- PdPtTe3S (P3m1): rev-vdW-DF2 E_f -0.29 eV atom⁻¹
- CdCrO6I (P312): r2SCAN meta-GGA (remark: not the ground state) E_f -1.22 eV atom⁻¹
- AlV3Ti2 (Amm2): PET-MAD-S 1.6 (machine-learned potential) E_f -0.10 eV atom⁻¹
- Ta2CrMn3 (R-3m): r2SCAN meta-GGA (remark: doubtful) E_f -0.07 eV atom⁻¹